First-principles data

r²SCAN+rVV10 predicts that the band of the antisymmetric C-H stretch of CH3 bonded to O (6 modes per cell) at the reacting site after the step O-H* + Si(nPr)(OMe)3 → O-Si(OMe)3* + C3H8 on α-cristobalite SiO$_{2}$(101) slab bearing 4.9 single silanols (≡Si-OH) per square nanometer of surface (cell area 1.6 nm²) (remark: such values missed their lab check in r2SCAN+rVV10; the product may have lower forms) has an ω$_{harm}$ (intensity-weighted mean) of 3109 cm-1, an anharmonic wavenumber estimated from a Morse potential of 2979 cm-1 and a harmonic frequency ω of the deuterated analog (D for H) of 2307 cm-1.
r²SCAN+rVV10 gives the band of the bend of CH bonded to two C and Hf (mixed with the C-C stretch of CH bonded to two C; C-C stretch of CH3 bonded to C; the 3rd highest in wavenumber of 8 such; one mode per cell) at the reacting site after the step O-H* + Hf(MeCp)2Me(OMe) → O-Hf(MeCp)2(OMe)* + CH4 on hydroxylated α-Al$_{2}$O$_{3}$(0001) slab bearing 15.3 bridging OH per square nanometer of surface (cell area 1.4 nm²) (remark: such values missed their lab check in r2SCAN+rVV10; the product may have lower forms) a harmonic frequency ω of 1221 cm-1.
r²SCAN+rVV10 predicts that the band of the wag of H bonded to B and Ge (mixed with the rock of BH2 bonded to two Ge; twist of BH2 bonded to two Ge; one mode per cell) at the reacting site after the step B2H6(g) → BH3* + BH3(g) (at the two atoms of one dimer (bare Ge and bare Ge)) on (001) face of germanium (2×1 structure, rest of the surface covered with H) (cell area 2.6 nm²) (remark: the product may have lower forms) has a harmonic frequency ω of 400 cm-1 and a harmonic frequency ω of the deuterated analog (D for H) of 296 cm-1.
DFT (r2SCAN) gives B on Si's site next to interstitial Cr in diamond cubic Si [Fd-3m] (charge 0, C3v symmetry, local vibrational mode: the only one found about its light atoms) (remark: further local modes may be missing) a harmonic frequency ω of 680 cm-1, a vibrational wavenumber in the harmonic approximation using a cell with 64 sites and a single k point of 682 cm-1, a harmonic vibrational frequency with the defect's ¹¹B replaced by ¹⁰B of 709 cm-1 and a harmonic frequency with one ²⁸Si atom 2.07 Å from the defect's B replaced by ³⁰Si of 678 cm-1.